Task: estimate the RPBE result for a Mo adatom on Co(10-10) (remark: the saddle is unconfirmed; functionals disagree on its spin).
Answer: nearest Co neighbor distance in the transition-state geometry of the most favorable hop 2.19 Å, zTS − z_top(clean) for the lowest-barrier hop 1.28 Å, q_Bader at the saddle point of the easiest hop 0.33 e and Hirshfeld spin moment (absolute value) of the diffusing adatom at the top of the lowest hopping barrier 1.41 μB